Simulation summary

Within DFT-r2SCAN, O interstitial in an amorphous Ga-Zn mixed oxide (Ga:Zn = 1:1 by moles of metal) (at a site where it rests at charge 0 as a peroxide ion, with O bonded to Zn at 1.99 Å, Ga at 2.01 Å, and O bonded to Ga at 1.89 Å, Fermi level at the conduction band minimum, against ½O2) (remark: a learned potential made the glass; not checked against measurements, and a related check on crystals missed; a single hole may be bound too weakly; one site in one model; includes a lasting rearrangement of the glass) is found to have a formation energy (charge -1) of -0.23 eV.
Within CCSD(T)//ωB97X-D3(BJ), the gas-phase dissociative ionization e⁻ + AlMe2(NH2) → AlMe(NH2) + CH3⁺ + 2 e⁻ (remark: not checked against measurements) is found to have a thermochemical threshold energy at 0 K of 13.38 eV.